We ran r2SCAN on tetragonal AlPt<sub>3</sub> (P4/mbm) and found that its net magnetization is 0.0 Bohr magnetons per atom. When Sn<sub>4</sub>Hf<sub>5</sub> (P6<sub>3</sub>/mcm) is calculated with r2SCAN, the net magnetization is 0.0 Bohr magnetons per atom. When ZrHf<sub>3</sub>O<sub>8</sub> (P2) is calculated with r2SCAN, the net magnetization is 0.0 Bohr magnetons per atom. When Lu3Rh2In3 (P-62m) is calculated with r2SCAN, the net magnetization is 0.0 Bohr magnetons per atom. We ran r2SCAN+rVV10 on CuPt-ordered Ga<sub>2</sub>AsP (R3m) and found that its net magnetization is 0.0 Bohr magnetons per atom. When SrCd4Sn2 (Cmmm) is calculated with r2SCAN, the net magnetization is 0.0 Bohr magnetons per atom. We ran r2SCAN+rVV10 on SnCu<sub>2</sub>Te<sub>3</sub> (Imm2) and found that its net magnetization is 0.0 Bohr magnetons per atom. We ran r2SCAN+rVV10 on Bi<sub>2</sub>GaLa (P6/mmm) and found that its net magnetization is 0.0 Bohr magnetons per atom. When La<sub>3</sub>CS<sub>2</sub> (Fddd) is calculated with r2SCAN, the net magnetization is 0.0 Bohr magnetons per atom. We ran r2SCAN on PrRh2Ge2 (I4/mmm) (remark: 4f moments left out) and found that its net magnetization is 0.0 Bohr magnetons per atom. When ZrNbTe4 (C2/m) is calculated with r2SCAN+rVV10 (remark: the magnetic order is undecided), the net magnetization is 0.0 Bohr magnetons per atom. When CuTiSiAs (P4/nmm) is calculated with r2SCAN, the net magnetization is 0.0 Bohr magnetons per atom.